Within PET-MAD-S 1.6 (machine-learned potential), VNbMoP₃ in R3 is found to have a shear modulus (Hill average) of 127.2 GPa, a Young's modulus (Hill average) of 309.5 GPa, an elastic constant C11 of 288.2 GPa, an elastic constant C12 of 95.89 GPa, an elastic constant C13 of 119.2 GPa and an elastic constant C33 of 426.1 GPa.
monoclinic CuKMgSe<sub>2</sub> in P2/c, monoclinic was studied in PET-OMat-S (machine-learned potential), where its shear modulus (Hill average) equals 8.26 GPa, its Young's modulus (Hill average) equals 21.70 GPa, its Poisson's ratio (Hill average) equals 0.314, its longitudinal speed of sound in a polycrystal equals 2.954 km/s, its transverse speed of sound in a polycrystal equals 1.538 km/s and its elastic Debye temperature equals 170.6 K.
trigonal AlAsGa<sub>2</sub>P<sub>2</sub> in P3m1, trigonal was studied in GFN1-xTB (tight binding), where its shear modulus (Hill average) equals 33.71 GPa, its Young's modulus (Hill average) equals 85.56 GPa, its elastic constant C11 equals 112.9 GPa, its elastic constant C12 equals 41.11 GPa, its elastic constant C13 equals 32.00 GPa and its elastic constant C33 equals 120.2 GPa.
orthorhombic GaN<sub>8</sub>Sc<sub>6</sub>Y in Cmmm, orthorhombic was studied in PET-MAD-S 1.6 (machine-learned potential), where its shear modulus (Hill average) equals 138.8 GPa, its Young's modulus (Hill average) equals 334.4 GPa, its Poisson's ratio (Hill average) equals 0.205, its longitudinal speed of sound in a polycrystal equals 8.761 km/s, its transverse speed of sound in a polycrystal equals 5.339 km/s and its elastic Debye temperature equals 777.4 K.
hexagonal Gd<sub>2</sub>GeNi<sub>2</sub>Si in P-6m2, hexagonal was studied in PET-OMat-S (machine-learned potential), where its shear modulus (Hill average) equals 29.89 GPa, its Young's modulus (Hill average) equals 80.56 GPa, its elastic constant C11 equals 149.3 GPa, its elastic constant C12 equals 98.84 GPa, its elastic constant C13 equals 66.93 GPa and its elastic constant C33 equals 86.58 GPa.
hexagonal PtSiTi in P-62m, hexagonal was studied in PBEsol, where its shear modulus (Hill average) equals 100.5 GPa, its Young's modulus (Hill average) equals 259.0 GPa, its energy relative to the F-43m structure equals -46.75 meV/atom, its Poisson's ratio (Hill average) equals 0.289, its longitudinal speed of sound in a polycrystal equals 5.741 km/s and its transverse speed of sound in a polycrystal equals 3.127 km/s.
Within PET-OMat-S+D3(BJ) (machine-learned potential), KTlS in P21/m is found to have a shear modulus (Hill average) of 9.49 GPa, a Young's modulus (Hill average) of 24.41 GPa, a Poisson's ratio (Hill average) of 0.285, a longitudinal speed of sound in a polycrystal of 2.532 km/s, a transverse speed of sound in a polycrystal of 1.387 km/s and an elastic Debye temperature of 146.7 K.
hexagonal CNTaV in P6<sub>3</sub>mc, hexagonal was studied in MACE-MPA-0 (machine-learned potential), where its shear modulus (Hill average) equals 103.8 GPa, its Young's modulus (Hill average) equals 276.7 GPa, its elastic constant C11 equals 460.5 GPa, its elastic constant C12 equals 153.6 GPa, its elastic constant C13 equals 187.2 GPa and its elastic constant C33 equals 503.9 GPa.